Calculated properties

Compound, Space group, Case, Theory, Remark, Result, measured
Y2Si2O7, Fd-3m, +0.5% uniaxial strain along [110], PET-MAD-S 1.6 (machine-learned potential), -, "energy relative to the unstrained cell 0.298 meV/atom; uniaxial stress, positive in tension 1.822 GPa", -
SiTe2, "Pa-3, No. 205", -, DFT (LDA), -, calculated band gap 0.00 eV, -
ZnCdSbN3, "Cm, No. 8", -, DFT (r2SCAN), -, density 6.541 g/cm³; mean distance to the nearest neighbour 2.030 Å; lattice constant a 5.988 Å; lattice constant b 10.38 Å; lattice constant c 11.16 Å; β of the conventional cell 90.29 °, -
PuAl3, "Pm-3m, No. 221", +1.5% (001) biaxial strain, DFT (r2SCAN), -, "density of states within about 0.4 eV of the Fermi level 0.924 states/eV per atom; energy relative to the unstrained cell 3.850 meV/atom; mean in-plane stress, positive in tension 2.264 GPa", -
Pb3S2Te, "P-3m1, No. 164", "P3m1 chemical order, 33% hetero-pairs", MACE-MPA-0 (machine-learned potential), -, energy relative to the P-3m1 order with 33% unlike pairs -0.646 meV/atom, -
WTiIr2O8, "Cmm2, No. 35", -0.5% (100) biaxial strain, PET-OMat-S (machine-learned potential), -, volume 11.2 Å³ per atom, -
CSe2, "P4_2/mnm, No. 136", P41212 starting geometry, PET-OMat-S+D3(BJ) (machine-learned potential), -, volume 29.5 Å³ per atom, -
PtPd2Sn, P4/mmm, -, DFT (PBEsol), -, calculated band gap 0.00 eV, -
Cu3IrZn8, "Pm-3m, No. 221", -, DFT (PBEsol), -, lowest optical phonon at the zone centre (negative if imaginary) 54.60 cm⁻¹, -
hawleyite (CdS), -, sheared by +1.5% between the [110] and [001] axes, LDA (VWN), -, calculated smallest direct gap 0.776 eV, "unstrained CdS (sphalerite, F-43m): band gap 2.42 eV (298 K)"
Ni2SnSb, P-6m2, -, DFT (PBEsol), -, formation energy -0.34 eV per atom, -
TiCoSn, "P-62m, No. 189", -, PET-OMat-S (machine-learned potential), without LO-TO splitting, highest zone-center phonon frequency 254 cm⁻¹, -